Q: What does WC give for YZrCo6B4 in P6/mmm (remark: doubtful: it includes the strain energy of another functional's geometry)?
A: The mixing enthalpy with respect to P6/mmm YCo3B2 and P6/mmm ZrCo3B2 is 5.354 meV atom⁻¹.